Calculated properties

formula  space group  case  functional  E_form [eV]
Ag6 Al1 Cu5  Amm2  neutral vacant Cu site (VCu) (next to 4 Ag, 2 Al and 6 Cu), pure-element reservoirs, 36-atom supercell  r2SCAN+D4  0.88